DFT results

Task: estimate the r²SCAN+rVV10 result for Au single atom on pristine 2D hexagonal bilayer SiO2, free-standing (at the relaxed adatom position).
Answer: Bader charge of Au 0.01 e, Hirshfeld moment of Au 0.86 μB, net spin moment 1 μB, shortest Au-O distance 3.21 Å and shortest Au-Si distance 3.86 Å

Task: estimate the r²SCAN+rVV10 result for one Au atom on suspended single-layer 1H-WSe2 with a vacancy cluster of one W plus three nearest-neighbour Se atoms, cut from the top face (in its adsorbed configuration, reached from the upper face).
Answer: Bader charge of Au -0.27 e, Hirshfeld moment of Au 0.01 μB, net spin moment 1 μB, shortest Au-W distance 2.65 Å and shortest Au-Se distance 2.65 Å

Q: What does r²SCAN give for a substitutional Au impurity at the Hf site in HfZrO4 (HZO) (space group Pc, #7) (polar orthorhombic phase, Hf and Zr in alternate (001) planes, charge +1, atom: Au with 6 O at 2.00 to 2.09 Å, part of the defect)?
A: The Bader charge of Au (ground state) is 1.59 e.

Task: estimate the r²SCAN (VASP) result for substitutional Au on the Ag site at the (111) intrinsic stacking fault in Ag (silver) (space group Fm-3m, #225).
Answer: Bader charge of Au (on the site nearest the fault plane) -0.4 e, shortest Au-Ag distance (on the site nearest the fault plane) 2.907 Å, displacement of Au off its site (on the site nearest the fault plane) 0.00 Å, Bader charge of Au (far from the fault) -0.4 e, shortest Au-Ag distance (far from the fault) 2.906 Å and displacement of Au off its site (far from the fault) 0.00 Å